Computed values

We ran PET-OMAD-S (machine-learned potential) on InPRh₂ in Pmmn and found that its K_0 is 153 GPa.
We ran PET-MAD-S 1.6 (machine-learned potential) on Ag₆CaGa₄ in P6̄m2 and found that its enthalpy of formation is -0.13 eV per atom.
When BaPd₄Sr₃Te₄ in C2 is calculated with optB88-vdW (remark: doubtful: it includes the strain energy of another functional's geometry), the enthalpy of formation is -1.21 eV per atom.
We ran PBEsol+D3(BJ) on the (0001) surface of Te in P3121 (6.0 Å film) (remark: doubtful: it includes the strain energy of another functional's geometry) and found that its γ_surf is 0.47 J/m^2.